Simulation summary

1. adsorbed H atom on Ru(0001) in the presence of preadsorbed ethylcyclopentadienyl (2.5 nm⁻²), 1.59 nm² cell: optB88-vdW//rev-vdW-DF2 (remark: the same calculation in rev-vdW-DF2 missed its lab check on clean surfaces; the clean surface's cell may differ in width) weakening of adsorption relative to the clean surface (positive if weaker) 0.08 eV
2. Cl-precovered Mo(110) (5.3 Cl per nm²) with adsorbed SiH₄, 1.12 nm² cell: optB88-vdW//rev-vdW-DF2 (remark: the same calculation in rev-vdW-DF2 missed its lab check on clean surfaces; the layer rearranges into a higher form than its reference, and a lower one may exist; it may split as it lands; an adsorbed state may be short-lived) weakening of adsorption relative to the clean surface (positive if weaker) 0.83 eV